* HfSi3C4 in P3m1: DFT-PBE hole effective mass (harmonic mean over directions) 2.141 m₀
* Sr3Zr2TiO9 in Cmmm, No. 65, +2.25% shear strain between [010] and [100]: DFT-PBEsol hole effective mass (harmonic mean over directions) 1.395 m₀, elastic strain energy 1.929 meV atom⁻¹, shearing stress 2.242 GPa
* Sc3InN4 in P21/m, No. 11, +1.5% uniaxial strain along [100]: SCAN hole effective mass (harmonic mean over directions) 0.571 m₀
* GeSi7C8 in R3m: GFN1-xTB (tight binding) hole effective mass (harmonic mean over directions) 0.978 m₀